Calculated properties

* Ti(CH<sub>3</sub>)Cl<sub>3</sub> on Al-terminated Al<sub>3</sub>Ti(110): RPBE//rev-vdW-DF2 (remark: the same calculation in rev-vdW-DF2 missed its lab check on binding energies) G<sub>ads</sub> (harmonic), 10 Pa, 200 °C 0.56 eV, G<sub>ads</sub> (harmonic), 10 Pa, 300 °C 0.85 eV, G<sub>ads</sub> (harmonic), 10 Pa, 400 °C 1.14 eV
* diamond cubic elemental silicon, S<sub>Si</sub>-N<sub>i</sub> associate, charge 0, spin 1/2, about Cs symmetry, nucleus: S with 3 Si at 2.30 to 2.34 Å, part of the defect, 2.34 Å from the atom with the most spin: HSE06 (remark: the cell is far too small for this state) quadrupole coupling constant (QCC) eQV_zz/h for sulfur-33 26.2 MHz, η<sub>Q</sub> 0.01, spin density integrated over the atom's Voronoi cell 0.041 electrons, s-orbital spin population in the atom's PAW sphere 0.027 electrons, N<sub>p</sub>↑ − N<sub>p</sub>↓ in the atom's PAW sphere -0.002 electrons, N<sub>d</sub>↑ − N<sub>d</sub>↓ in the atom's PAW sphere 0.003 electrons
* near-interfacial H_i defect in the SiO<sub>2</sub>-on-4H-SiC(1-100) structure, d = 1.8 Å from interface 2 into a-SiO<sub>2</sub>, bonding: 1 O (q = +1), 1 O (q = -1): TASK (remark: one site in one model; involves a charge that breaks a bond of the interface's own; the H stays a proton, with its electrons on the stack's own atoms; the same calculation in HSE06 missed its lab check) effective U for charge state 0 0.89 eV
* fluorine incorporated in place of oxygen in the amorphous InGaZnO<sub>4</sub> network, on the site of the oxygen atom that had bonds of 1.82, 2.01 and 2.11 Å to Ga, Zn and In, E<sub>F</sub> at the bottom of the conduction band, with respect to ½F<sub>2</sub> and ½O<sub>2</sub>: r2SCAN (remark: a learned potential made the glass; not checked against measurements; one site in one model; includes a lasting rearrangement of the glass) formation energy in charge state +1 -0.82 eV
* gaseous Rh(CO)(N2), name: carbonyl(dinitrogen)rhodium: binary-encounter-Bethe (BEB) theory on G0W0 levels//ωB97X-D3(BJ) (remark: not checked against measurements) maximum total EI cross section 13.0 Å², electron energy at the ionization cross section maximum 82 eV
* Se-doped 4H-SiC (P6₃mc, 1.56% of C sites substituted, 7.6×10²⁰ cm⁻³), supercell with periodic neutral dopants, hexagonal site, 4 nearest-neighbour Si, lattice vectors of the undoped host (r2SCAN), site symmetry m, scalar-relativistic (no SOC): TASK on r2SCAN geometries (remark: not checked against measurements; another form is close in energy, and other methods may prefer it; other states lie between the host-like edges) calculated doped-supercell band gap (filled to empty bands, sampled k-points) 0.547 eV
* H<sub>2</sub>O<sub>2</sub>* → 2 OH* on Ir(111) with 1.9 EtCp/nm² preadsorbed, cell cross-section 1.61 nm^2: harmonic transition-state theory on RPBE//rev-vdW-DF2 (remark: any barrier to entering the layer is left out) log10(s<sub>r</sub>) at 300 °C, with s<sub>r</sub> the reactive sticking coefficient without blocking by the layer -5.1
* otherwise bare GaAs(110) with its in-plane lattice constants changed by +1.5%, reaction H* + H* → H2(g) (recombinative desorption) at two bonded surface atoms (Ga-H and As-H), periodic surface cell, 1.39 nm²: HSE06-D3(BJ)//r2SCAN+rVV10 (remark: r2SCAN+rVV10 missed its lab check on barriers; a higher saddle may lie on the way) activation energy barrier (E<sub>a</sub>) 1.46 eV, reverse barrier from the adsorbed products 1.34 eV
* wurtzite CdSe (P63mc) with In on 2.78% of the Cd sites (4.9×10²⁰ cm⁻³), periodic array of neutral dopants, at the undoped r2SCAN+rVV10 lattice, no spin-orbit coupling: TASK on r2SCAN geometries (remark: the same calculation in HSE06 missed its lab check) optical effective mass for E ∥ c (pure host, rigid bands, equal electron count) 0.311 m_e, optical mass tensor component normal to c for undoped host bands rigidly filled to the same electron density 0.357 m_e
* rock-salt magnesium monoxide, Rh<sub>Mg</sub> defect, energetically preferred configuration in each charge state: DD-r2SCAN (remark: not checked against measurements) triply degenerate eigenvalue of the elastic dipole tensor (q = +1, E<sub>F</sub> = E<sub>v</sub>, > 0 for dilatation of the crystal) 0.9 eV
* (Ba,Mo)-codoped HfO<sub>2</sub> in the non-polar Pbcn phase, with Ba on 3.12% and Mo on 3.12% of cation sites, fully relaxed, single Hf<sub>30</sub>BaMoO<sub>64</sub> SQS: r2SCAN+rVV10 effective coordination number of barium 6.8, mean bond distance of Ba to its bonded neighbours 2.540 Å, effective coordination number of hafnium 5.8, mean bond distance of Hf to its bonded neighbours 2.082 Å, effective coordination number of molybdenum 5.3, mean bond distance of Mo to its bonded neighbours 1.898 Å
* zinc-blende ZnSe (F-43m), vacancy of Zn next to interstitial H, in its lowest form at each charge: r2SCAN (remark: not checked against measurements) minimum eigenvalue of the elastic dipole tensor P(q = -1), electron chemical potential at the VBM (positive for a defect that expands the host) -3.9 eV, P<sub>2</sub> (principal elastic dipole components ordered P<sub>1</sub> ≤ P<sub>2</sub> ≤ P<sub>3</sub>, positive = expansive), q = -1, E<sub>F</sub> = E<sub>VBM</sub> -2.1 eV, P<sub>1</sub> in the -1 charge state for E<sub>F</sub> = E<sub>v</sub> (elastic dipole principal values ordered P<sub>1</sub> ≥ P<sub>2</sub> ≥ P<sub>3</sub>, positive for dilatation of the crystal) -2.1 eV
* MoOCl<sub>4</sub> adsorbed on silicon-terminated Mo<sub>3</sub>Si(110) after deposition of 8.9 at./nm² of silicon, cell cross-section 1.35 nm^2: r2SCAN+rVV10//rev-vdW-DF2 (remark: the same calculation in rev-vdW-DF2 missed its lab check on clean surfaces; an adsorbed state may be short-lived; it may split as it lands; it binds differently on the clean surface) coverage-induced change in adsorption energy from the clean surface (positive if weaker) 0.83 eV
* titanium disilicide(011) (Cmcm), C49 structure, axes a < c < b, 15.5 Å slab, relaxed in the 1×1 cell, a corrugated cut whose sides interlock by 0.40 Å, with Si outermost on both sides, for the Ti atom 0.66 Å below the outermost atom: r2SCAN out-of-plane displacement Δz from the bulk site (positive outward) -0.11 Å, lateral displacement relative to the bulk-terminated position 0.04 Å, net Bader charge 1.24 e, nearest Ti–Si separation 2.547 Å
* the gas-phase dissociative electron attachment e⁻ + RhCp(vtms)(CO) → RhCp(CO)⁻ + SiMe3(vinyl), vtms: vinyltrimethylsilane: ωB97M-V//ωB97X-D3(BJ) (remark: not checked against measurements) thermodynamic threshold (T = 0 K) 0.53 eV
* unmodified (-111) face of monoclinic-phase ZrO<sub>2</sub>, ligand transfer O* + COF2 → O-COF* + F*, which hands F to a top Zr atom (originally bonded to 6 O), 1.33 nm^2 surface supercell: transition-state theory on r2SCAN+rVV10 (remark: not checked against measurements; a higher saddle may lie on the way; a lower path may exist; the ligand ends on another atom; the saddle covers only a later part of the step) base-10 logarithm of the forward rate constant in s⁻¹ at 150 °C, with the adsorbed state as the initial state 10.7, base-10 logarithm of the forward rate constant in s⁻¹ at 250 °C, with the adsorbed state as the initial state 11.0, base-10 logarithm of the forward rate constant in s⁻¹ at 350 °C, with the adsorbed state as the initial state 11.2
* silicon carbodiimide nitride (Aea2), La<sub>Si</sub> defect: DD-RSH-CAM (remark: this charge state isn't settled) distance between La and its nearest neighbor N in the +3 charge state 2.30 Å, off-centre displacement of the La atom at charge +3 2.39 Å, distance between La and its nearest neighbor N in the +1 charge state 2.28 Å, off-centre displacement of the La atom at charge +1 1.49 Å, distance between La and its nearest neighbor N in the 0 charge state 2.29 Å, off-centre displacement of the La atom at charge 0 1.26 Å
* bond-breaking step CH<sub>3</sub>CH<sub>2</sub>OH* → CH<sub>3</sub>CH<sub>2</sub>O* + hydrogen adatom on molybdenum (110) with a preadsorbed C<sub>6</sub>H<sub>6</sub> density of 1.7 nm⁻², cell cross-section 1.75 nm^2: harmonic transition-state theory on RPBE//rev-vdW-DF2 (remark: any barrier to entering the layer is left out) log10(s<sub>r</sub>) at 300 °C, with s<sub>r</sub> the reactive sticking coefficient without blocking by the layer -6.2
* the reaction SiF3CH3* → SiF2CH3* + F* on Si-terminated ZrSi2(021) (axes c < a < b): r2SCAN+rVV10//rev-vdW-DF2 (remark: the same calculation in rev-vdW-DF2 missed its lab check; DFT didn't follow the whole path) forward barrier E<sub>a</sub>,fwd, referenced to the adsorbed reactant 0.45 eV, transition-state level on the energy profile, with the gas-phase reactant as zero 0.13 eV
* pristine InP(110), etch step HF(g) → F (on 1 In) + H (on 1 P) (HF splitting its H-F bond, starting over In and P), supercell cross-section 1.47 nm²: r2SCAN+rVV10 (remark: its k-points omit Γ, so the gap may be too wide) calculated HOMO–LUMO gap of the thin slab before the step, including surface states 1.87 eV, calculated electronic gap of the thin slab model at the TS geometry, counting surface states 1.85 eV, calculated post-reaction thin-slab bandgap (products adsorbed, surface states included) 1.83 eV
* vitreous Ta<sub>2</sub>O<sub>5</sub>, reaction Ta-O + CH3OH → Ta-OCH3 + H-O of one molecule with one Ta-O bond, reactant complex, one representative bond of original length 2.11 Å between the attacked Ta (bound to 6 O) and the leaving O (bound to 3 Ta, at 104° and 127° to the bond): r2SCAN+rVV10 (remark: a learned potential made the glass; other bonds change too) r(Ta_attacked–O_leaving) 2.06 Å, Ta–O_mol distance at the attacked Ta 2.39 Å, distance of the transferred hydrogen atom from the molecule's oxygen atom 1.00 Å, distance between the leaving-group oxygen and the transferring hydrogen 2.41 Å
* amorphous In-Ga-O with In:Ga = 2:1, O atom (bonded to 2 In and 1 Ga; 2.14 Å from the defect) at an O vacancy (charge +2; the missing O was bonded to 2 In and 1 Ga; nearest metals Ga at 2.0 Å, In at 2.0 Å, In at 2.5 Å, In at 3.4 Å and In at 3.4 Å): r2SCAN (remark: such values missed their lab check; a learned potential made the glass) ¹⁷O QCC (C_Q) 6.02 MHz, asymmetry parameter η of the electric field gradient tensor 0.39
* boron nitride (F-43m), recoil event initiated on the nitrogen sublattice, 184-atom simulation box at 0 K, individual trajectory at recoil energy 29.7 eV, 4 bonded B neighbours, impulse along [1 0.08 0.09] at 55° to the direction towards one of them, N atom 3.6 Å forward along the recoil axis and 0.5 Å off it: r2SCAN (remark: not checked against measurements) stored defect energy after relaxation 15.45 eV
* amorphous In-Ga-Zn oxide (In:Ga:Zn = 10:1:1), In atom (bonded to 5 O at 2.03 to 2.30 Å), defect-free, quenched sample 7: HSE06 on r2SCAN geometries (remark: such values missed their lab check, which had only other elements; a learned potential made the glass) ¹¹⁵In nuclear quadrupole coupling constant (C_Q) 312 MHz